MS-PBEl run on Re3Pt12Ni (No. 123) (remark: doubtful: it includes the strain energy of another functional's geometry) finished: formation energy from the elements = 0.02 eV per atom
PBEsol run on CaNbVO6 (No. 2), P-1 chemical order, 67% hetero-pairs (remark: doubtful: it relaxed to a cell whose proportions differ from the given one's by over 8%) finished: formation energy from the elements = -2.76 eV per atom
PET-OMAD-S (machine-learned potential) run on BaCuPS4 (No. 82) finished: formation energy from the elements = -0.85 eV per atom
SevenNet-l3i5 (machine-learned potential) run on Ba2Cu2Cd2Te5 (No. 1), P1 chemical order, 59% hetero-pairs finished: formation energy from the elements = -0.78 eV per atom